DFT results

Calculations on GdYN2 in No. 187 (external pressure of 15 GPa) with GGA-PBE yield a magnetic moment of 1.75 μB/atom.

Calculations on Mn2IrCoGe2 in P-6m2 (-1% biaxial strain in the (0001) plane) with GGA-PBEsol yield a magnetic moment of 0.96 μB/atom.